DFT results

- MgHfIrGa in F-43m: GGA-PBEsol stiffness matrix element C44 108.8 GPa, ν<sub>VRH</sub> 0.349